DFT results

Within r²SCAN+rVV10, an unsupported (110) thin film of fluorite-structured CeO2 (Fm-3m) with 8 cation layers (2 H2O adsorbed on each surface per 42 Å² cell) (remark: not checked against measurements) is found to have a tensile (+) or compressive (−) surface stress along the cell's 5.43 Å axis of -0.40 N/m, a surface stress f⊥ (perpendicular to the 5.43 Å cell edge, positive for tension) of 2.23 N/m and a magnitude of the surface shear stress along the 5.43 Å cell edge of 0.00 N/m.